DFT results

When the band of the antisymmetric deformation of BH3 bonded to Si (2 modes per cell) at the reacting site after the step B2H6(g) → BH3* + BH3(g) (at an adatom and the nearest rest atom (bare Si and bare Si)) on clean Si(111)-2×2 with adatoms (cell area 1.5 nm²) is calculated with rev-vdW-DF2 (remark: the product may have lower forms), the intensity-weighted average harmonic wavenumber is 1069 cm-1.
When the hydrogen interstitial (H(i)) in polar orthorhombic HfO2 (Pca21) (charge -1, C1 symmetry, local vibrational mode: the highest of 3) is calculated with DFT (r2SCAN), the harm. freq. is 1596 cm-1, the vibrational wavenumber in the harmonic approximation using a cell with 96 sites and a single k point is 1596 cm-1 and the harmonic vibrational frequency of the deuterated defect (H → D) is 1139 cm-1.
We ran DFT-PBEsol on the band of the Hf-Cl stretch of Cl bonded to Hf (one mode per cell) at the reacting site after the step O-HfCl3* + H2O → O-HfCl2(OH)* + HCl (earlier: HfCl4 binds at O-H and loses Cl as HCl) on α-cristobalite SiO2(101) slab bearing 4.9 single silanols (≡Si-OH) per square nanometer of surface (cell area 1.6 nm²) (remark: such values missed their lab check in r2SCAN+rVV10; the product may have lower forms; less sure, as it couples to atoms that were held) and found that its harm. freq. is 370 cm-1.
We ran DFT-PBEsol on the band of the antisymmetric deformation of SiH3 bonded to O (2 modes per cell) at the reacting site after the step O-H* + SiH3(NSi2H6) → O-SiH3* + disilazane on hydroxylated α-Al2O3(0001), with 15.3 bridging OH per nm² (1.4 nm² cell) (remark: such values missed their lab check in r2SCAN+rVV10; the product may have lower forms) and found that its intensity-weighted average harmonic wavenumber is 902 cm-1.
We ran DFT-PBEsol on the band of the rock of CH3 bonded to C (mixed with the rock of CH3 bonded to N; C-C stretch of CH3 bonded to C; the highest in wavenumber of 3 such; 2 modes per cell) at the reacting site after the step N-H* + Hf(NEtMe)4 → N-Hf(NEtMe)3* + HNEtMe on (0001)-oriented β-Si3N4 with 6.0 NH2 and 6.0 NH surface species per nm² (cell area 1.5 nm²) (remark: such values missed their lab check in r2SCAN+rVV10; the product may have lower forms) and found that its intensity-weighted average harmonic wavenumber is 1042 cm-1.